crystal & case & functional & remark & result \\
\hline
gaseous Hf(EtCp)(NMe2) & name: (dimethylamido)(ethylcyclopentadienyl)hafnium & ωB97M-V//ωB97X-D3(BJ) & not checked against measurements; spin-contaminated & vertical ionization energy 5.99 eV; first adiabatic ionization energy (cation relaxes to a rearranged structure) 5.19 eV; EA_v 0.18 eV; EA_ad 0.24 eV; negative-ion vertical detachment energy 0.29 eV \\
gaseous RhCl3 & name: rhodium trichloride & ωB97M-V//ωB97X-D3(BJ) & not checked against measurements; a ground state's spin is unsure & vertical ionization energy 10.26 eV; ionization energy (adiabatic) 10.31 eV; EA_v 3.11 eV; EA_ad 4.24 eV \\
gaseous Ni(acac)2 & name: bis(acetylacetonato)nickel & ωB97M-V//ωB97X-D3(BJ) & not checked against measurements; far from the other functionals; a ground state's spin is unsure; spin-contaminated & vertical ionization energy 8.03 eV \\
gaseous Sn(NEtMe) & name: (ethylmethylamido)tin & PBE0-D3(BJ)//ωB97X-D3(BJ) & not checked against measurements & vertical ionization energy 6.31 eV; ionization energy (adiabatic) 6.11 eV; EA_v 0.55 eV; EA_ad 0.73 eV; negative-ion vertical detachment energy 0.96 eV \\